Computed values

* YOsH₆ (No. 166): PBEsol density of states within about 0.2 eV of the Fermi level 0.336 states/eV per atom, spin polarisation near the Fermi level -52.60 %, shear modulus (Hill average) 19.62 GPa, Young's modulus (Hill average) 54.47 GPa, elastic constant C11 107.1 GPa, elastic constant C12 79.75 GPa
* β-Si₃N₄, uniaxially strained by +1% along [0001]: GFN1-xTB (tight binding) energy relative to the unstrained cell 1.126 meV/atom, uniaxial stress, positive in tension 3.169 GPa
* TaNi2Ga (Fm-3m): LDA formation energy -0.4 eV/atom
* BaSrPt₂Ge₆ (No. 38), uniaxially strained by -1.5% along [001]: r2SCAN calculated band gap 0.0 eV
* Cd₂Zn₃S₂Se₃ (No. 44): PBEsol hole mass (harmonic mean over directions) 0.255 m_e, shear modulus (Hill average) 22.98 GPa, Young's modulus (Hill average) 61.55 GPa, Poisson's ratio (Hill average) 0.339, longitudinal speed of sound in a polycrystal 4.272 km/s
* In₂AlAs₃ (No. 20): optB86b-vdW electron effective mass 0.03 m_e
* Cd₂GaAl (No. 12): r2SCAN mean distance from the Cd site to its 12 nearest neighbours 3.040 Å
* FrLiZnTeSe (No. 20): PBEsol (remark: without LO-TO splitting) highest zone-center phonon 366 cm-1
* MgCdZn₂Se₂S₂ (No. 5): PBEsol lowest optical phonon at the zone centre (negative if imaginary) 63.31 cm⁻¹
* Bi2O2S (P-3m1): PBEsol (remark: without LO-TO splitting) highest zone-center phonon 376 cm-1
* Ca₄Pt (No. 10): r2SCAN elastic Debye temperature 147.5 K
* HfMoTiN₃ (No. 164): r2SCAN+D3(BJ) density of states within about 0.4 eV of the Fermi level 0.472 states/eV per atom